* interstitial O at the asymmetric 53° grain boundary (12 -10 -2 3)/(-4 -6 10 13) in hcp Ru, site ranked 3 of 161 by stability with a machine-learned interatomic potential (1 = most stable), 0.77 solute atoms/nm²: r2SCAN (remark: not checked against measurements) segregation energy from its most stable site in bulk Ru (negative if bound) -2.41 eV